hydroxylated α-cristobalite SiO2(101) (single silanols, 4.9 OH/nm²), band of the rock of CH3 bonded to Hf (mixed with the motion of the slab's own bonds; 3 modes per cell) at the reacting site after the step O-H* + Hf(MeCp)2Me(OMe) → O-Hf(MeCp)Me(OMe)* + MeCpH, cell area 1.6 nm²
functional: GGA-PBEsol
remark: not checked against measurements; the product may have lower forms; less sure, as it couples to atoms that were held
per-cell infrared absorption intensity for light polarized normal to the surface: 8.1 km/mol